With PET-OMAD-S+D3(BJ) (machine-learned potential), we obtain for β-indium(II) selenide an isotropic shear modulus μ (Hill approximation) of 13.61 GPa, a Hill-averaged Young's modulus of 35.94 GPa, an elastic modulus C11 of 63.94 GPa, an elastic modulus C12 of 24.61 GPa, an elastic modulus C13 of 17.12 GPa and an elastic modulus C33 of 56.64 GPa. With GGA-PBE, we obtain for ordered Si0.5Ge0.5O2 (Cmmm) an isotropic shear modulus μ (Hill approximation) of 157.2 GPa, a Hill-averaged Young's modulus of 386.1 GPa, an aggregate shear-wave velocity VS of 5.529 km/s and a θD^el of 880.8 K. Calculations on antimony(III) sulfide (R-3m) with vdW-DF-cx yield an isotropic shear modulus μ (Hill approximation) of 27.21 GPa, a Hill-averaged Young's modulus of 66.52 GPa, an elastic modulus C11 of 101.5 GPa, an elastic modulus C12 of 27.28 GPa, an elastic modulus C13 of 23.18 GPa and an elastic modulus C33 of 42.35 GPa. With rigid-ion Morse (force field), we obtain for scandium orthoaluminate (R3c) an isotropic shear modulus μ (Hill approximation) of 106.2 GPa, a Hill-averaged Young's modulus of 272.9 GPa, an elastic modulus C11 of 408.3 GPa, an elastic modulus C12 of 170.7 GPa, an elastic modulus C13 of 119.5 GPa and an elastic modulus C33 of 302.5 GPa. As measured, ScAlO3 (perovskite, Pnma) has a shear modulus of 140 GPa (isotropic aggregate value). With GFN1-xTB (tight binding), we obtain for 3R-MoS2 (R3m) (remark: doubtful: it relaxed to a cell whose proportions differ from the given one's by over 8%) an isotropic shear modulus μ (Hill approximation) of 26.10 GPa, a Hill-averaged Young's modulus of 67.23 GPa, an elastic modulus C11 of 151.0 GPa, an elastic modulus C12 of 44.09 GPa and an elastic modulus C13 of 12.33 GPa. In experiments on MoS2 (phase not stated), the Young's modulus is 270 GPa (single and few-layer). Calculations on YScIn2N4 (P1) with SevenNet-l3i5 (machine-learned potential) yield an isotropic shear modulus μ (Hill approximation) of 84.67 GPa, a Hill-averaged Young's modulus of 216.9 GPa, a maximum zone-centre phonon frequency ω_max of the modelled cell of 561.9 cm-1, a ΔE relative to the C2/m configuration of 20.08 meV/atom, a Poisson's ratio (Hill) of 0.281 and a longitudinal acoustic velocity (polycrystalline average) of 6.470 km/s. With PET-OMAD-S (machine-learned potential), we obtain for ordered GaP0.2As0.4Sb0.4 (R3m) an isotropic shear modulus μ (Hill approximation) of 33.01 GPa, a Hill-averaged Young's modulus of 83.30 GPa, an elastic modulus C11 of 106.0 GPa, an elastic modulus C12 of 34.53 GPa, an elastic modulus C13 of 31.12 GPa and an elastic modulus C33 of 119.3 GPa. Calculations on CdV2Se4 (Fd-3m) with MACE-MPA-0 (machine-learned potential) yield an isotropic shear modulus μ (Hill approximation) of 19.40 GPa, a Hill-averaged Young's modulus of 53.10 GPa, an elastic modulus C11 of 87.34 GPa, an elastic modulus C12 of 57.25 GPa, an elastic modulus C44 of 23.00 GPa and a Poisson's ratio (Hill) of 0.368.